Computed values

rhombohedral Ta2Co3Ni (No. 166); EAM (force field); Voigt–Reuss–Hill shear modulus 70.86 GPa; E_Hill 188.8 GPa; maximum phonon frequency at Γ (simulation cell) 421.9 cm⁻¹; VRH Poisson's ratio 0.332; polycrystalline longitudinal sound velocity 4.696 km s⁻¹; polycrystalline shear wave velocity 2.354 km s⁻¹
Sn7STe6 (R-3m); MACE-MPA-0 (machine-learned potential); Voigt–Reuss–Hill shear modulus 20.38 GPa; E_Hill 52.18 GPa; elastic stiffness constant C11 65.57 GPa; elastic stiffness constant C12 23.16 GPa; elastic stiffness constant C13 31.18 GPa; elastic stiffness constant C33 54.38 GPa
tetragonal TaPt2Cu (No. 139); EAM (force field) (remark: doubtful: it relaxed to a cell whose proportions differ from the given one's by over 8%); Voigt–Reuss–Hill shear modulus 47.89 GPa; E_Hill 133.6 GPa; elastic stiffness constant C11 250.5 GPa; elastic stiffness constant C12 224.5 GPa; elastic stiffness constant C13 190.1 GPa; elastic stiffness constant C33 218.6 GPa
BaNiSnGe2 (I4mm); MACE-MPA-0 (machine-learned potential); Voigt–Reuss–Hill shear modulus 32.86 GPa; E_Hill 84.27 GPa; elastic stiffness constant C11 106.8 GPa; elastic stiffness constant C12 44.47 GPa; elastic stiffness constant C13 43.75 GPa; elastic stiffness constant C33 103.1 GPa